With transition-state theory on r²SCAN+rVV10, we obtain for the reaction SiMe3Cl → SiC3H9* + Cl* (SiMe3Cl = chlorotrimethylsilane) on amorphous Al2O3 with 7.2 OH per 100 Å² of surface (1.11 nm² cell, gas at 10 Pa) (remark: this method missed its lab check on sticking probabilities; one patch of a glass that a learned potential made; the product can fall back, so it assumes a further step that takes 1 s; the slab has a lower form; with estimated vibrations) a base-10 logarithm of the per-site net rate in s⁻¹ at 150 °C, assuming no competing reactions of -4.2, a base-10 logarithm of the per-site net rate in s⁻¹ at 250 °C, assuming no competing reactions of -6.1, a base-10 logarithm of the per-site net rate in s⁻¹ at 350 °C, assuming no competing reactions of -7.5 and a base-10 logarithm of the per-site net rate in s⁻¹ at 450 °C, assuming no competing reactions of -8.4.
Calculations on the reaction Si-H* + Ru(dmbd)(CO)3 → Si-Ru(CO)3(dmbd·H)* (Ru(dmbd)(CO)3 = tricarbonyl(2,3-dimethylbutadiene)ruthenium) on Si(100)-(2×1), with one H on each dimer atom (1.18 nm² cell, gas at 10 Pa) with transition-state theory on rev-vdW-DF2//r²SCAN+rVV10 (remark: this method missed its lab check on sticking probabilities; the product can fall back, so it assumes a further step that takes 1 s; the saddle may be that of another motion) yield a base-10 logarithm of the per-site net rate in s⁻¹ at 150 °C, assuming no competing reactions of -13.3, a base-10 logarithm of the per-site net rate in s⁻¹ at 250 °C, assuming no competing reactions of -13.1, a base-10 logarithm of the per-site net rate in s⁻¹ at 350 °C, assuming no competing reactions of -13.2 and a base-10 logarithm of the per-site net rate in s⁻¹ at 450 °C, assuming no competing reactions of -13.3.
Calculations on the reaction O-H* + WCl5 → O-WCl4* + HCl at a full inhibitor layer of (dimethylamino)trimethylsilane (bound by SiMe3(NMe2) + H* → SiC3H9* + C2H7N; 2.8 per nm²) on amorphous SiO2 with 4.1 OH per 100 Å² of surface (1.45 nm² cell, gas at 10 Pa) with transition-state theory on HSE06-D3(BJ)//r²SCAN+rVV10 (remark: not checked against measurements; one patch of a glass that a learned potential made; the slab has a lower form; with estimated vibrations) yield a base-10 logarithm of the per-site net rate in s⁻¹ at 250 °C, assuming no competing reactions of -16.3, a base-10 logarithm of the per-site net rate in s⁻¹ at 400 °C, assuming no competing reactions of -12.7 and a base-10 logarithm of the per-site net rate in s⁻¹ at 550 °C, assuming no competing reactions of -10.4.
Calculations on the reaction [C4H9S]* + Ru(chd)(CO)3 → [C4H9S]Ru(chd)(CO)2* + CO (Ru(chd)(CO)3 = tricarbonyl(1,3-cyclohexadiene)ruthenium) at a full inhibitor layer of butanethiol (bound by BuSH → C4H9S* + ½ H2; 5.6 per nm²), less one molecule per cell, on bare (100) face of TiN (1.78 nm² cell, gas at 10 Pa) with transition-state theory on optB88-vdW//r²SCAN+rVV10 (remark: not checked against measurements; a higher saddle may lie on the way; an unconfirmed saddle; other bonds change too; the reference layer relaxed to a lower form; with estimated vibrations) yield a base-10 logarithm of the per-site net rate in s⁻¹ at 150 °C, assuming no competing reactions of -26.8, a base-10 logarithm of the per-site net rate in s⁻¹ at 250 °C, assuming no competing reactions of -22.2 and a base-10 logarithm of the per-site net rate in s⁻¹ at 350 °C, assuming no competing reactions of -19.1.
With transition-state theory on r²SCAN+rVV10, we obtain for the reaction Ru(tmm)(CO)3 → Ru(tmm)(CO)2* + CO* (Ru(tmm)(CO)3 = tricarbonyl(trimethylenemethane)ruthenium) at a full inhibitor layer of pivalic acid (bound by tBuCOOH → C5H9O2* + ½ H2; 3.4 per nm²) on bare Cu(111) (1.48 nm² cell, gas at 10 Pa) (remark: not checked against measurements; an unconfirmed saddle; the inhibitors move aside, over an unknown barrier; the product can fall back, so it assumes a further step that takes 1 s; with estimated vibrations) a base-10 logarithm of the per-site net rate in s⁻¹ at 150 °C, assuming no competing reactions of -20.1, a base-10 logarithm of the per-site net rate in s⁻¹ at 250 °C, assuming no competing reactions of -18.8 and a base-10 logarithm of the per-site net rate in s⁻¹ at 350 °C, assuming no competing reactions of -17.9.
With transition-state theory on rev-vdW-DF2//r²SCAN+rVV10, we obtain for the reaction HfCp(NMe2)3 → C11H22HfN3* + H* (by C-H scission; HfCp(NMe2)3 = (cyclopentadienyl)tris(dimethylamido)hafnium) at a full inhibitor layer of CF3COOH (bound by CF3COOH → C2OF3* + O* + ½ H2; 3.4 per nm²) on clean W(110) (1.48 nm² cell, gas at 10 Pa) (remark: not checked against measurements; a product has no bond to the surface, and might desorb; assumes that the H is carried off; the adsorbed precursor is ionized, so this holds only at about one per cell; with estimated vibrations) a base-10 logarithm of the per-site net rate in s⁻¹ at 150 °C, assuming no competing reactions of 4.1, a base-10 logarithm of the per-site net rate in s⁻¹ at 250 °C, assuming no competing reactions of 4.1 and a base-10 logarithm of the per-site net rate in s⁻¹ at 350 °C, assuming no competing reactions of 3.3.
Calculations on the reaction O-H* + HfCp2Cl2 → O-Hf(C5H5)Cl2* + CpH (HfCp2Cl2 = dichlorobis(cyclopentadienyl)hafnium) on hydroxylated ZrO2(-111) in the monoclinic phase, with 4.5 bridging OH/nm² (1.33 nm² cell, gas at 10 Pa) with transition-state theory on ωB97M-V//r²SCAN+rVV10 (remark: r2SCAN+rVV10 missed its lab check on sticking probabilities; a higher saddle may lie on the way; a lower path may exist; includes a rearrangement of the surface; other bonds change too; with estimated vibrations) yield a base-10 logarithm of the per-site net rate in s⁻¹ at 150 °C, assuming no competing reactions of -4.3, a base-10 logarithm of the per-site net rate in s⁻¹ at 250 °C, assuming no competing reactions of -1.2, a base-10 logarithm of the per-site net rate in s⁻¹ at 350 °C, assuming no competing reactions of 0.2 and a base-10 logarithm of the per-site net rate in s⁻¹ at 450 °C, assuming no competing reactions of 0.0.
Calculations on the reaction O-[C4H12NSi]* + Ru(EtCp)2 → O-Ru(EtCp)* + [C4H12NSi]EtCp (Ru(EtCp)2 = bis(ethylcyclopentadienyl)ruthenium) at a full inhibitor layer of bis(dimethylamino)dimethylsilane (bound by SiMe2(NMe2)2 + H* → SiC4H12N* + C2H7N; 2.0 per nm²) on OH- and NH-terminated β-Si3N4(0001) (6.0 OH/nm², 6.0 NH/nm²) (1.50 nm² cell, gas at 10 Pa) with transition-state theory on optB88-vdW//r²SCAN+rVV10 (remark: not checked against measurements; from a constrained structure, not a true saddle; the final products' energy is unknown; the slab has a lower form; with estimated vibrations) yield a base-10 logarithm of the per-site net rate in s⁻¹ at 150 °C, assuming no competing reactions of -89.9, a base-10 logarithm of the per-site net rate in s⁻¹ at 250 °C, assuming no competing reactions of -73.0 and a base-10 logarithm of the per-site net rate in s⁻¹ at 350 °C, assuming no competing reactions of -61.4.
With transition-state theory on HSE06-D3(BJ)//r²SCAN+rVV10, we obtain for the reaction [C4H9S]* + MoCl5 → Cl* + [C4H9S]MoCl4 at a full inhibitor layer of butanethiol (bound by BuSH + OH* → C4H9S* + H2O; 4.1 per nm²), less one molecule per cell, on a-MoO3 surface (4.1 OH nm⁻²) representing the native oxide of molybdenum (1.46 nm² cell, gas at 10 Pa) (remark: not checked against measurements; a structure isn't fully relaxed; one patch of a glass that a learned potential made; other bonds change too; with estimated vibrations) a base-10 logarithm of the per-site net rate in s⁻¹ at 250 °C, assuming no competing reactions of 0.2, a base-10 logarithm of the per-site net rate in s⁻¹ at 400 °C, assuming no competing reactions of 0.9 and a base-10 logarithm of the per-site net rate in s⁻¹ at 550 °C, assuming no competing reactions of 0.7.
Calculations on the reaction Ru(C6H6)(chd) → Ru(chd)* + C6H6* (Ru(C6H6)(chd) = (benzene)(1,3-cyclohexadiene)ruthenium) at a full inhibitor layer of butanethiol (bound by BuSH → C4H9S* + ½ H2; 5.7 per nm²), less one molecule per cell, on clean Ru(0001) (1.57 nm² cell, gas at 10 Pa) with transition-state theory on rev-vdW-DF2//r²SCAN+rVV10 (remark: not checked against measurements; a structure isn't fully relaxed; an upper limit; from a constrained structure, not a true saddle; the final products' energy is unknown; the true top may be higher; with estimated vibrations) yield a base-10 logarithm of the per-site net rate in s⁻¹ at 150 °C, assuming no competing reactions of -21.0, a base-10 logarithm of the per-site net rate in s⁻¹ at 250 °C, assuming no competing reactions of -17.4 and a base-10 logarithm of the per-site net rate in s⁻¹ at 350 °C, assuming no competing reactions of -14.9.
Calculations on the reaction Ru(EtCp)2 → Ru(EtCp)* + EtCp* (Ru(EtCp)2 = bis(ethylcyclopentadienyl)ruthenium) on amorphous Ta2O5 with 4.7 OH per nm² (1.27 nm² cell, gas at 10 Pa) with transition-state theory on optB88-vdW//r²SCAN+rVV10 (remark: r2SCAN+rVV10 missed its lab check on sticking probabilities; a lower path may exist; one patch of a glass that a learned potential made; the product can fall back, so it assumes a further step that takes 1 s; the slab has a lower form; with estimated vibrations) yield a base-10 logarithm of the per-site net rate in s⁻¹ at 150 °C, assuming no competing reactions of -28.9, a base-10 logarithm of the per-site net rate in s⁻¹ at 250 °C, assuming no competing reactions of -23.9, a base-10 logarithm of the per-site net rate in s⁻¹ at 350 °C, assuming no competing reactions of -22.2 and a base-10 logarithm of the per-site net rate in s⁻¹ at 450 °C, assuming no competing reactions of -21.3.
Calculations on the reaction Hf(NMe2)4 → HfC8H24N4(H)* (in which the surface's O-H bond parts, with what it took from the surface in brackets; Hf(NMe2)4 = tetrakis(dimethylamido)hafnium) at a full inhibitor layer of ethanol (bound by EtOH + OH* → C2H5O* + H2O; 5.9 per nm²) on amorphous HfO2 with 6.7 OH per nm² (1.19 nm² cell, gas at 10 Pa) with transition-state theory on optB88-vdW//r²SCAN+rVV10 (remark: not checked against measurements; a product has no bond to the surface, and might desorb; one patch of a glass that a learned potential made; the product can fall back, so it assumes a further step that takes 1 s; with estimated vibrations) yield a base-10 logarithm of the per-site net rate in s⁻¹ at 150 °C, assuming no competing reactions of -30.9, a base-10 logarithm of the per-site net rate in s⁻¹ at 250 °C, assuming no competing reactions of -29.0 and a base-10 logarithm of the per-site net rate in s⁻¹ at 350 °C, assuming no competing reactions of -27.7.
Calculations on the reaction MoCl5 → MoCl4* + Cl* at a full inhibitor layer of trimethoxy(propyl)silane (bound by Si(nPr)(OMe)3 → SiC5H13O2* + CH3O*; 1.3 per nm²) on clean C54-TiSi2(001) (1.57 nm² cell, gas at 10 Pa) with transition-state theory on optB88-vdW//r²SCAN+rVV10 (remark: not checked against measurements; an unconfirmed saddle; other bonds change too; the inhibitors move aside, over an unknown barrier; the product can fall back, so it assumes a further step that takes 1 s; the slab has a lower form; with estimated vibrations) yield a base-10 logarithm of the per-site net rate in s⁻¹ at 250 °C, assuming no competing reactions of 3.9, a base-10 logarithm of the per-site net rate in s⁻¹ at 400 °C, assuming no competing reactions of 3.5 and a base-10 logarithm of the per-site net rate in s⁻¹ at 550 °C, assuming no competing reactions of 3.3.
With transition-state theory on r²SCAN+rVV10, we obtain for the reaction O-H* + Mo(NtBu)2(NMe2)2 → O-Mo(NtBu)2(NMe2)* + HNMe2 (Mo(NtBu)2(NMe2)2 = bis(tert-butylimido)bis(dimethylamido)molybdenum) on Cu2O(100) with a bridging OH density of 5.6 nm⁻², as a model of the native oxide on Cu (1.43 nm² cell, gas at 10 Pa) (remark: this method missed its lab check on sticking probabilities) a base-10 logarithm of the per-site net rate in s⁻¹ at 150 °C, assuming no competing reactions of 4.1, a base-10 logarithm of the per-site net rate in s⁻¹ at 250 °C, assuming no competing reactions of 3.5, a base-10 logarithm of the per-site net rate in s⁻¹ at 350 °C, assuming no competing reactions of 2.0 and a base-10 logarithm of the per-site net rate in s⁻¹ at 450 °C, assuming no competing reactions of 0.9.
Calculations on the reaction O-H* + HfCl4 → O-HfCl3* + HCl on amorphous TiO2 with 4.1 OH per 100 Å² of surface (1.46 nm² cell, gas at 10 Pa) with transition-state theory on optB88-vdW//r²SCAN+rVV10 (remark: r2SCAN+rVV10 missed its lab check on sticking probabilities; one patch of a glass that a learned potential made; with estimated vibrations) yield a base-10 logarithm of the per-site net rate in s⁻¹ at 150 °C, assuming no competing reactions of 4.2, a base-10 logarithm of the per-site net rate in s⁻¹ at 250 °C, assuming no competing reactions of 4.1, a base-10 logarithm of the per-site net rate in s⁻¹ at 350 °C, assuming no competing reactions of 4.1 and a base-10 logarithm of the per-site net rate in s⁻¹ at 450 °C, assuming no competing reactions of 4.0.
Calculations on the reaction Mo(CO)6 → Mo(CO)5* + CO* at a full inhibitor layer of butanoic acid (bound by nPrCOOH → C4H7O* + O* + ½ H2; 3.9 per nm²) on clean Mo(110) (1.54 nm² cell, gas at 10 Pa) with transition-state theory on r²SCAN+rVV10 (remark: not checked against measurements; an unconfirmed saddle; the inhibitors move aside, over an unknown barrier; with estimated vibrations) yield a base-10 logarithm of the per-site net rate in s⁻¹ at 150 °C, assuming no competing reactions of -19.9, a base-10 logarithm of the per-site net rate in s⁻¹ at 250 °C, assuming no competing reactions of -16.8 and a base-10 logarithm of the per-site net rate in s⁻¹ at 350 °C, assuming no competing reactions of -14.7.